otherwise H-terminated Si(001)-2×1, band of the antisymmetric deformation of SiH3 bonded to Ge (2 modes per cell) at the reacting site after the step SiH4(g) → SiH3* + H* (at the two atoms of one dimer (bare Ge and bare Ge)), cell area 2.4 nm² / rev-vdW-DF2 (remark: the product may have lower forms) / harmonic wavenumber (intensity-weighted mean) 906 cm-1
α-cristobalite SiO2(101) with 4.9 single silanols per nm², band of the antisymmetric C-H stretch of CH3 bonded to C (12 modes per cell) at the reacting site after the step O-H* + Mo(NtBu)2(NMe2)2 → O-Mo(NtBu)2(NMe2)* + HNMe2, 1.6 nm² cell / PBEsol (remark: such values missed their lab check in r2SCAN+rVV10; the product may have lower forms) / harmonic wavenumber (intensity-weighted mean) 3036 cm-1